Compound & System & Functional & Remark & log₁₀ of the uptake selectivity ratio, oxidized Mo over SiO2, at 150 °C \\
\hline
a-MoO3 (4.1 OH/nm², model of Mo native oxide) vs. a-SiO2 (4.1 OH/nm²) & initial uptake of HfCl4 after the inhibitor trimethoxy(propyl)silane (100 Pa; a layer with a one-molecule gap in each cell wherever it stays), precursor gas at 10 Pa & transition-state theory on ωB97M-V//r²SCAN+rVV10 (no better than guessing on published processes) & r2SCAN+rVV10 missed its lab check on sticking probabilities; first steps on ideal surfaces, not a film's selectivity; one patch of a glass that a learned potential made; the slab has a lower form; this approach missed its lab check on selectivity; uptake on oxidised Mo is rough & -0.2 \\